At the HSE06 on r²SCAN+rVV10 geometries level, a vacuum-separated Hf0.5Zr0.5O2 (100) slab containing 7 cation planes and constructed from the antipolar orthorhombic structure (space group Pbca) (Miller indices referred to a 10.0 × 5.2 × 5.1 Å cell, alternating Hf and Zr planes, clean surface) (remark: not checked against measurements) shows a magnitude of the vacuum-level step across the film of 0.15 eV.